DFT results

[optB88-vdW//rev-vdW-DF2] I abstraction from adsorbed SiI3OC(CH3)(CHC(CH3)(O)), giving SiI2OC(CH3)(CHC(CH3)(O))* + I*, on Co/Si-terminated CoSi(100) (remark: the same calculation in rev-vdW-DF2 missed its lab check; a lower, chelated state may have been missed): barrier height from the adsorbed reactant to the transition state = 0.24 eV
[DFT-r2SCAN] InGaZnO4 quenched into the amorphous state at 3 K ps⁻¹, In atom (bonded to 5 O; 3.41 Å from the defect) at an O vacancy (charge +2; the missing O was bonded to 1 In and 2 Ga; nearest metals Ga at 2.4 Å, Zn at 2.7 Å, Ga at 2.7 Å, In at 2.8 Å and Zn at 2.8 Å) (remark: such values missed their lab check, which had only other elements; a learned potential made the glass): nuclear quadrupole interaction constant C_Q(¹¹⁵In) = 108 MHz, asymmetry parameter η of the electric field gradient tensor = 0.35